Computed values

* gas-phase dissociative electron attachment e⁻ + BH2(NEt2) → BH(NEt2)⁻ + H: ωB97M-V//ωB97X-D3(BJ) (remark: not checked against measurements) thermochemical threshold Eth(0 K) 4.58 eV
* gas-phase ion-pair formation e⁻ + AlMeBr2 → AlBr2⁻ + CH3⁺ + e⁻: PBE0-D3(BJ)//ωB97X-D3(BJ) (remark: not checked against measurements) thermochemical threshold Eth(0 K) 10.97 eV
* the gas-phase dissociative ionization e⁻ + WSCl4 → WSCl3⁺ + Cl + 2 e⁻: ωB97M-V//ωB97X-D3(BJ) (remark: not checked against measurements) thermochemical threshold Eth(0 K) 10.58 eV
* the gas-phase dissociative electron attachment e⁻ + TiF4(NHMe2) → TiF3(NHMe2)⁻ + F: B2GP-PLYP-D3(BJ)//ωB97X-D3(BJ) (remark: not checked against measurements; a ground state's spin is unsure) thermochemical threshold Eth(0 K) 5.57 eV
* CN⁺ + CN + 2e⁻ channel in electron ionization of gaseous C₂N₂, parent molecule: cyanogen: ωB97M-V//ωB97X-D3(BJ) (remark: unsure, as CCSD(T) disagrees) thermochemical threshold Eth(0 K) 20.21 eV
* gas-phase DEA channel C₂H₅I + e⁻ → CH₂I + CH₃⁻, parent molecule: iodoethane: PBE0-D3(BJ)//ωB97X-D3(BJ) (remark: not checked against measurements) thermochemical threshold Eth(0 K) 3.79 eV
* the gas-phase dissociative electron attachment e⁻ + CHF=CH → C2HF + H⁻, parent molecule: 2-fluorovinyl radical: PBE0-D3(BJ)//ωB97X-D3(BJ) (remark: not checked against measurements) thermochemical threshold Eth(0 K) 1.59 eV
* the gas-phase dissociative ionization e⁻ + Ca(O2CH)2 → Ca(O2CH)⁺ + O2CH + 2 e⁻: ωB97M-V//ωB97X-D3(BJ) (remark: not checked against measurements) thermochemical threshold Eth(0 K) 11.25 eV
* gas-phase dissociative ionization e⁻ + ReMe4 → ReMe3 + CH3⁺ + 2 e⁻: r2SCAN-D4//ωB97X-D3(BJ) (remark: not checked against measurements) thermochemical threshold Eth(0 K) 12.72 eV
* the gas-phase dissociative ionization e⁻ + GaCl2(OCH2CF3) → GaCl(OCH2CF3)⁺ (rearranged) + Cl + 2 e⁻: B2GP-PLYP-D3(BJ)//ωB97X-D3(BJ) (remark: not checked against measurements) thermochemical threshold Eth(0 K) 11.75 eV
* F atom loss on electron ionization of gaseous CH₂FCF₃ leaving a rearranged CF₃CH₂⁺ cation and 2 free electrons, parent molecule: 1,1,1,2-tetrafluoroethane: r2SCAN-D4//ωB97X-D3(BJ) thermochemical threshold Eth(0 K) 13.56 eV
* process MoSF₂(g) + e⁻ → MoF₂(g) + S⁺(g) + 2e⁻: ωB97M-V//ωB97X-D3(BJ) (remark: not checked against measurements) thermochemical threshold Eth(0 K) 14.89 eV
* the gas-phase dissociative ionization e⁻ + FeCl2(CO)3 → FeCl2(CO)2⁺ + CO + 2 e⁻: r2SCAN-D4//ωB97X-D3(BJ) (remark: not checked against measurements; a ground state's spin is unsure) thermochemical threshold Eth(0 K) 8.93 eV
* gas-phase DEA channel CH₂CN + e⁻ → CN + CH₂⁻, parent molecule: cyanomethyl radical: ωB97M-V//ωB97X-D3(BJ) (remark: not checked against measurements) thermochemical threshold Eth(0 K) 5.52 eV
* the gas-phase ion-pair formation e⁻ + NbCl2 → NbCl⁺ + Cl⁻ + e⁻: B2GP-PLYP-D3(BJ)//ωB97X-D3(BJ) (remark: not checked against measurements) thermochemical threshold Eth(0 K) 8.71 eV
* the gas-phase dissociative ionization e⁻ + Zn(O2CH) → Zn + O2CH⁺ (rearranged) + 2 e⁻: r2SCAN-D4//ωB97X-D3(BJ) (remark: not checked against measurements) thermochemical threshold Eth(0 K) 9.91 eV